triclinic Pb₂AuPdY₄ (P-1, No. 2), (2+2) SL by GGA-PBEsol -> E_f -0.73 eV/atom
tetragonal HfCo₂SiGe (P4/mmm, No. 123), (2+2) SL by BEEF-vdW -> atomic volume 14.0 Å³ per atom
tetragonal CuCo₂ (I4/mmm, No. 139) by AM05 -> DOS within ~0.4 eV of EF 1.063 states/eV per atom, spin polarization near the Fermi level -48.97 %, max. atomic spin moment ms 1.465 μB
HgSnSe₂, sheet, bilayer, 180° twist, Se on top of Sn by PET-OMat-S+D3(BJ) (machine-learned potential) -> binding energy per unit area between the two layers 0.325 J/m^2
tetragonal Ni₂Cu₂Co (I4mm, No. 107) by MACE-MPA-0 (machine-learned potential) -> E_f 0.05 eV/atom
tetragonal Pd₄La₂Sb₂AsP (P-4m2, No. 115), (1+1) SL by r²SCAN+SOC (remark: doubtful: it includes the strain energy of another functional's geometry) -> E_f -1.02 eV/atom
LaYAl2O6 (P4/mmm), 2 + 2 superlattice by evGW0@r²SCAN -> reflectivity at 589 nm 10.94 %, index of refraction at 589 nm 1.988, absorption index k at 589 nm 0.000
Pd2Ga3 (P-3m1) by PET-OMat-S (machine-learned potential) -> atomic volume 17.0 Å³ per atom
tetragonal Pt₄CaSrSb₄ (P4mm, No. 99), (1+1) SL by MS-PBEl -> DOS within ~0.4 eV of EF 0.466 states/eV per atom
ZrSeHI, sheet, bilayer, 180° twist, Se on top of I by HLE17 -> calculated E_gap 0.45 eV
L11 CuPt (R-3m, No. 166) by WC -> atomic volume 13.6 Å³ per atom
HfFeIrGa (F-43m) by LAK (remark: doubtful: it includes the strain energy of another functional's geometry) -> E_f -0.50 eV/atom
orthorhombic PtPdSe₄ (Pca2₁, No. 29), (2+2) SL by PET-OMAD-S (machine-learned potential) -> E_f -0.27 eV/atom
phi-In₂Ag (I4/mcm, No. 140) by vdW-DF-cx (remark: doubtful: it includes the strain energy of another functional's geometry) -> E_f -0.02 eV/atom
Cd2Hg2SeTe3 (P3m1), 2 + 2 superlattice by AK13 -> effective mass of electrons 0.08 mₑ
Rh3Fe (P63/mmc) by GGA-PBEsol -> calculated E_gap 0.00 eV
tetragonal GaYSi₂ (P4/mmm, No. 123) by TM -> DOS within ~0.4 eV of EF 0.392 states/eV per atom
Mg2La3Sn (Cmmm) by HSE (remark: doubtful: it includes the strain energy of another functional's geometry) -> E_f -0.43 eV/atom
TiRu2 (Cmmm) by optB88-vdW -> DOS within ~0.4 eV of EF 1.146 states/eV per atom
Ba2ScBiN6 (P4/mmm), 1 + 1 superlattice by GGA-PBEsol -> E_f 0.36 eV/atom
rhombohedral HgZnAs₂P₂ (R3m, No. 160), (2+2) SL by MACE-MPA-0 (machine-learned potential) (remark: doubtful: it relaxed to a cell whose proportions differ from the given one's by over 8%) -> atomic volume 23.3 Å³ per atom
cubic WTi (Pm-3m, No. 221) by r²SCAN+SOC -> atomic volume 15.8 Å³ per atom
TlCaSCl, sheet, bilayer, parallel stacking, Tl over S by rev-vdW-DF2 (remark: doubtful) -> valence band maximum below the vacuum level 7.10 eV
cubic Zn₂C (Fm-3m, No. 225) by GGA-PBEsol -> bulk modulus B0 148 GPa